Q: What does r2SCAN+U give for FeOF [Pmc21, No. 26]?
A: The E_form is -2.05 eV/atom.

Q: What does HSE06 give for Mg2ZnO3 [Cmc21]?
A: The E_form is -2.32 eV/atom.

Q: What does r2SCAN+rVV10 give for SrPrInS4 [Pnma]?
A: The E_form is -1.83 eV/atom.

Q: What does r²SCAN give for Fe6NbGe6 [Immm, No. 71]?
A: The E_form is -0.09 eV/atom.